Calculated properties

Task: estimate the r2SCAN+D3(BJ) result for HfZrO4 in Pc (remark: doubtful: it includes the strain energy of another functional's geometry).
Answer: energy of mixing from HfO2 and ZrO2 in the P21/c structure 0.665 meV/atom

Q: What does DFT (PBEsol) give for Hf2 In1 Pd1 in P4/mmm, #123 (on the lattice of Hf2CuIn)?
A: The resistivity times mean free path, ρλ (in the basal plane) is 10.98 10⁻¹⁶ Ω m² and the resistivity times mean free path, ρλ (along c) is 13.46 10⁻¹⁶ Ω m².

Q: What does DFT (PBEsol) give for Ga1 In5 S8 in I-4, #82 (at 4 GPa)?
A: The lowest optical phonon at the zone centre (negative if imaginary) is -75.57 cm⁻¹.

Q: What does DFT (PBEsol) give for Cl4 Cs2 F2 Ge1 in I4/mmm, #139 (+3% biaxial strain in the (001) plane, other dimensions held)?
A: The calculated band gap is 3.19 eV.